Simulation summary

| Crystal | Symmetry | Case | Functional | Remark | Result |
|---|---|---|---|---|---|
| ruthenium silicide (RuSi) | #221 | freestanding 0.62-nm-thick (110)-oriented thin film, 3 atomic layers | DFT (r2SCAN) | - | relaxed d_1,2 (top layer = 1) 2.022 Å; relaxed d_2,3 (top layer = 1) 2.022 Å |
| amorphous In-Ga-Zn oxide (In:Ga:Zn = 1:3:2) | - | O atom (bonded to 1 In and 2 Ga; 3.90 Å from the defect) at interstitial H (charge -1; as a hydroxyl; nearest metals Ga at 2.4 Å, Zn at 2.5 Å, Zn at 2.5 Å, Zn at 2.7 Å and Ga at 2.7 Å) | HSE06 on r2SCAN geometries | such values missed their lab check; a learned potential made the glass; metals trap two of the electrons, and in HSE06 such forms are almost never as stable as charge +1; includes a lasting rearrangement of the glass | ¹⁷O quadrupole coupling C_Q (eQV_zz/h) 6.08 MHz |
| beta-Si<sub>3</sub>N<sub>4</sub> | - | Sn incorporated on the Si sublattice, neutral, 1e20 defects/cm³ | r2SCAN + T-matrix and Boltzmann transport | this method missed its lab check; this method makes the pure crystal's conductivity far too high | mean phonon relaxation rate due to defect scattering at 2 THz 3.5 ns⁻¹; mean phonon relaxation rate due to defect scattering at 3 THz 80 ns⁻¹; mean phonon relaxation rate due to defect scattering at 4 THz 400 ns⁻¹; mean phonon relaxation rate due to defect scattering at 6 THz 120 ns⁻¹; mean phonon relaxation rate due to defect scattering at 8 THz 150 ns⁻¹; mean phonon relaxation rate due to defect scattering at 12 THz 120 ns⁻¹ |
| 4H-SiC | - | P incorporated on the C sublattice next to F incorporated on the C sublattice, 4H polytype, charge 0, C1 symmetry, atom: the defect's F, with 1 Si as neighbours | PBEsol at r2SCAN's lattice | the structure may be metastable in r2SCAN | Einstein frequency along the stiffest axis (all other atoms fixed) 643 1/cm |
| amorphous oxide with a metal composition of In:Ga:Zn = 5:1:3 | - | O atom (bonded to 3 In at 2.11 to 2.14 Å), defect-free, quenched sample 2 | HSE06 on r2SCAN geometries | such values missed their lab check; a learned potential made the glass | ¹⁷O quadrupole coupling C_Q (eQV_zz/h) 4.98 MHz |
| amorphous InGaZnO<sub>4</sub> | - | O atom (bonded to 2 In and 2 Zn; 3.19 Å from the defect) at an O vacancy (charge +2; the missing O was bonded to 1 In and 2 Ga; nearest metals Ga at 1.9 Å, Ga at 2.2 Å, In at 2.3 Å, Zn at 2.8 Å and Zn at 2.9 Å) | DFT (r2SCAN) | not checked against measurements; a learned potential made the glass; without the cell's charged background, about 0.2 eV higher per unit of positive charge; with the core hole its sign may differ | initial-state O 1s core-level binding energy shift relative to the O average in the defect-free film -0.14 eV; initial-state contribution to the O 1s binding energy shift, referenced to the same atom with no defect present -0.21 eV |
| wurtzite AlN with In on 8.33% of the cation sites | - | (0001) film at +2% biaxial strain, one quasi-random Al44In4N48 cell, single domain | DFT-LDA | not checked against measurements | piezoelectric stress coefficient e<sub>33</sub> 1.95 C m⁻²; piezoelectric stress coefficient e<sub>31</sub> -0.55 C m⁻²; piezoelectric stress coefficient e<sub>15</sub> -0.25 C m⁻²; effective thin-film piezoelectric coefficient e<sub>31</sub>,f -1.24 C m⁻² |
| Zr-Al compound Zr<sub>4</sub>Al<sub>3</sub> | #191 | Al-on-Zr antisite defect, site of multiplicity 2 and symmetry -6m2 | r2SCAN + dilute-defect thermodynamics | not checked against measurements; uses lower magnetic states in which it wasn't relaxed | effective formation energy at 300 °C in the stoichiometric crystal 1.58 eV; effective formation energy at 300 °C with 0.2 at.% excess Al -0.01 eV; effective formation energy at 300 °C with 0.2 at.% excess Zr 3.17 eV |
| one Sc atom on free-standing graphene with a six-atom hole (one ring) whose 6 rim atoms are replaced by O | - | - | r2SCAN+rVV10 | not checked against measurements; the atom falls into the opening, which then holds it; leaving the opening costs more | ΔE‡ for passage through the sheet, relative to the landing site 0.00 eV |
| gas-phase dissociative ionization e⁻ + NiF(dmap) → NiF + dmap⁺ (rearranged) + 2 e⁻ | - | dmap: 1-dimethylamino-2-propoxo | r2SCAN-D4//ωB97X-D3(BJ) | not checked against measurements; an electronic state is unsure | thermochemical threshold at 0 K 9.83 eV |
| dissociative electron ionisation of isolated Si(CF<sub>3</sub>)<sub>2</sub> (products: Si(CF<sub>3</sub>), CF<sub>3</sub>⁺, 2 e⁻) | - | - | r2SCAN-D4//ωB97X-D3(BJ) | not checked against measurements | thermochemical threshold at 0 K 11.86 eV |
| vacuum-separated Hf<sub>0.5</sub>Zr<sub>0.5</sub>O<sub>2</sub> (110) slab containing 2 cation planes and constructed from the tetragonal structure (space group P42/nmc) | - | indexed on a 3.6 × 3.6 × 5.2 Å cell, Hf and Zr in alternate planes, in-plane lattice relaxed, with areas as cut, bare, held to its symmetry | r2SCAN on r2SCAN+rVV10 geometries | not checked against measurements; the film left that phase as it relaxed, and what it became depends on the search | surface excess energy per unit area relative to the parent crystal, averaged over both sides 2.796 J/m2; energy above the bulk monoclinic (P21/c) polymorph 2402.3 meV per cation; magnitude of the vacuum-level offset between the two faces 0.00 eV |
| O_i in a-In-Zn-O (In:Zn = 1:1) | - | at a site where it rests at charge 0 as a peroxide ion, with O bonded to Zn at 1.97 Å, In at 2.33 Å, In at 2.40 Å, and O bonded to In at 2.17 Å, Zn at 2.35 Å, In at 2.38 Å, Fermi level at the conduction band minimum, against ½O2 | hybrid DFT (HSE06) | a learned potential made the glass; not checked against measurements, and a related check on crystals missed; one site in one model | defect formation energy E^f[X^q] for q = 0 0.84 eV; defect formation energy E^f[X^q] for q = -2 -0.07 eV |
| amorphous HfO<sub>2</sub> with 5.0 HF nm⁻² adsorbed on the clean surface | - | removal of one surface atom as HfF4(g), 1.20 nm² cell | RPBE//r2SCAN+rVV10 | not checked against measurements; a rebuilt layer, which a real surface needn't reach; an upper bound; one patch of a glass that a learned potential made | ΔE<sub>removal</sub> at the most favorable site found, with any ligands drawn from the surface 2.81 eV |
| α-cristobalite SiO<sub>2</sub>(101) slab terminated by 2.4 Me3SiO and 2.4 OH groups per nm² of surface | - | C atom (in C2H6N; bonded to 3 H and N; C-N 1.46 Å; one of 2 alike) of reacted Sn(NMe2)4 (split into C4H12N2Sn (with no bond to the surface), C2H6N (on Si) and C3H9N (with CH3 from the slab, with no bond to the surface)), coverage 0.61 per nm² | r2SCAN on r2SCAN+rVV10 geometries | one of several forms of this termination; other products may be lower | Bader atomic charge q(C) in the electronic ground state 0.32 e; Bader charge of C with the core hole (hole charge included) -0.75 e; core-hole-induced increase in the adsorbate's Bader electron count (overestimates CT) 0.17; max–min spread in initial-state C 1s chemical shifts among like atoms 0.15 eV |
| BBB(ads) → B2(ads) + B(ads) on the Rh(211) surface | - | - | RPBE//rev-vdW-DF2 | not checked against measurements; the surface itself rearranges | reaction energy with each species adsorbed separately 0.04 eV |
| gas-phase dissociation (SiMeCl2)2⁻ → CH3SiCl2SiCl2⁻ + CH3 | - | parent molecule: 1,1,2,2-tetrachloro-1,2-dimethyldisilane | ωB97M-V//ωB97X-D3(BJ) | not checked against measurements | reaction energy for dissociation at 0 K 1.45 eV |
| (100) LiF | - | reaction Li* + F* + SiBr4(g) → LiBr* + SiFBr3(g) at a top Li atom (originally bonded to 5 F), 1.18 nm² cell | HSE06-D3(BJ)//r2SCAN+rVV10 | not checked against measurements | reaction energy ΔE for taking up the ligand -0.34 eV |
| a single B adatom on bare TiN(100) | - | - | rev-vdW-DF2 | the same calculation in r2SCAN+rVV10 missed its lab check on barriers | surface migration energy by the hopping mechanism, easiest direction 1.116 eV |
| zinc-blende InP | F-43m | interstitial In, charge +2, spin 1/2, about Td symmetry, nucleus: In with 4 P at 2.54 to 2.64 Å, 5.26 Å from the atom with the most spin, mean of 4 alike | r2SCAN on HSE06 geometries | the isotropic part lacks core polarization; in a test radical the isotropic part was over 25% off the all-electron value | ¹¹⁵In isotropic hyperfine constant 390 MHz; anisotropic ¹¹⁵In hyperfine interaction constant b (A∥ = a + 2b) 28.1 MHz |
| CH<sub>2</sub>CCH<sub>2</sub> adsorbed on the Al/Rh termination of RhAl(110) | - | - | rev-vdW-DF2 | this method missed its lab check | energy of adsorption (negative = exothermic) -1.63 eV; energy of formation from CH<sub>4</sub>(g) and H<sub>2</sub>(g) 3.08 eV |
| an isolated pair of neutral C and Ga atoms | - | lowest electronic state found, spin-unrestricted | scalar-relativistic r2SCAN | - | number of unpaired electrons (n<sub>α</sub> − n<sub>β</sub>) at r = 0.125 Å 1; number of unpaired electrons (n<sub>α</sub> − n<sub>β</sub>) at r = 0.15 Å 1; number of unpaired electrons (n<sub>α</sub> − n<sub>β</sub>) at r = 0.2 Å 1; number of unpaired electrons (n<sub>α</sub> − n<sub>β</sub>) at r = 0.25 Å 1; number of unpaired electrons (n<sub>α</sub> − n<sub>β</sub>) at r = 0.3 Å 1; number of unpaired electrons (n<sub>α</sub> − n<sub>β</sub>) at r = 0.35 Å 1 |
| the Σ15 (5-12)[11-2] symmetric tilt grain boundary in diamond-cubic Si | - | - | hybrid DFT (HSE06) | from thin grains and few k-points, so it can be tenths of an eV off; may depend on the cell's size | theoretical gap energy E<sub>g</sub> 1.39 eV; highest occupied level relative to the bulk valence band maximum -0.09 eV; lowest unoccupied level measured from the bulk CBM 0.17 eV |
| gaseous CI | - | name: iodomethylidyne radical | CCSD(T)//ωB97X-D3(BJ) | - | adiabatic ionization potential 8.38 eV |
| bare Ru(0001) | - | reaction AlCl3 → AlCl2* + Cl* at a full inhibitor layer of aniline (bound by aniline → C6H6N* + ½ H2; 1.9 per nm²), less one molecule per cell,, 1.57 nm² cell, gas at 10 Pa | transition-state theory on r2SCAN+rVV10 | not checked against measurements; with estimated vibrations | log10(A / s⁻¹) for the reaction from the adsorbed state at 250 °C 13.1; decadic logarithm of the rate coefficient in s⁻¹ for reaction out of the adsorbed state at 250 °C 12.3 |
| HBr-treated Al<sub>2</sub>O<sub>3</sub>(0001) (alpha phase, bare before treatment, 5.1 molecules adsorbed per nm²) | - | 1.37 nm² cell | r2SCAN+rVV10 | - | valence band maximum of the slab's upper half relative to vacuum -7.92 eV; conduction band minimum of the slab's upper half relative to vacuum -2.45 eV |
| a-Al<sub>2</sub>SiO<sub>5</sub> | - | reaction Si-O + HF → Si-F + H-O of one molecule with one Si-O bond, at one 1.63 Å bond picked as typical, with the attacked Si bonded to 4 O, and the leaving O to 2 Si at an angle of 170° to the bond | transition-state theory on r2SCAN+rVV10 | not checked against measurements; a learned potential made the glass; other bonds change too; the highest of 2 saddles; includes the molecule's move from another atom, where it may react more easily; rough, as the saddle's unstable mode wasn't resolved; no tunnelling or back reaction | log₁₀ A (pre-exponential factor A in s⁻¹, with zero-point correction, 25 °C) 12.1; log₁₀ A (pre-exponential factor A in s⁻¹, with zero-point correction, 400 °C) 12.6; log₁₀ A (pre-exponential factor A in s⁻¹, with zero-point correction, 900 °C) 12.8 |
| the second transition state in the aqueous cleavage of the Si-C bond of SiF3-CH3 (a cluster model of a low-k organosilicate) by HF2⁻ | - | 3 further explicit waters, etchant at 1 mol/L, associative path; at this point: Si-F forms and H transfer | ωB97M-V/SMD//B3LYP-D4 | - | Si–C(leaving group) Wiberg bond index 0.73; IAO net charge q(Si) of the central atom 1.92 e; q<sub>IAO</sub>(leaving C) -0.94 e; Wiberg index of the developing Si···F bond 0.21 |
| amorphous In-Ga oxide (In:Ga = 1:1) | - | O atom (bonded to 1 In and 2 Ga; 3.72 Å from the defect) at interstitial H (charge -1; as a hydroxyl; nearest metals Ga at 2.5 Å, In at 2.6 Å, Ga at 2.8 Å, In at 3.2 Å and In at 3.3 Å) | DFT (r2SCAN) | such values missed their lab check; a learned potential made the glass; metals trap two of the electrons, and in HSE06 such forms are almost never as stable as charge +1 | ¹⁷O quadrupole coupling C_Q (eQV_zz/h) 5.85 MHz; electric field gradient asymmetry parameter 0.50 |
| amorphous In-Zn-O with In:Zn = 1:3 | - | O atom (bonded to 2 In and 2 Zn; 2.69 Å from the defect) at interstitial H (charge -1; as a hydroxyl; nearest metals In at 2.3 Å, Zn at 2.4 Å, Zn at 2.6 Å, In at 2.7 Å and Zn at 2.7 Å) | LAK on r2SCAN geometries | such values missed their lab check; a learned potential made the glass; it may ionize in a larger cell; metals trap two of the electrons, and in HSE06 such forms are almost never as stable as charge +1 | ¹⁷O quadrupole coupling C_Q (eQV_zz/h) 2.51 MHz |
| bare Mo(110) slab | - | MoO2Cl2 adsorbed on a full inhibitor layer of trimethoxy(phenyl)silane (bound by SiPh(OMe)3 → SiC9H13O3* + ½ H2; 1.3 per nm²), 1.54 nm² cell | transition-state theory on rev-vdW-DF2//r2SCAN+rVV10 | not checked against measurements; with estimated vibrations | Arrhenius activation energy for molecular desorption (400 °C) 4.16 eV; log10 of the first-order rate constant for molecular desorption in s⁻¹ at 250 °C -21.9; log10 of the first-order rate constant for molecular desorption in s⁻¹ at 400 °C -13.0; log10 of the first-order rate constant for molecular desorption in s⁻¹ at 550 °C -7.3 |
| bare Cu(111) slab | - | (diisopropylamino)silane adsorbed, 0.88 nm² cell, gas at 10 Pa | transition-state theory on optB88-vdW//r2SCAN+rVV10 | not checked against measurements | log10 of the fractional coverage of physisorbed or chemisorbed intact molecules in equilibrium with the gas at 250 °C, not counting reactions -7.6 |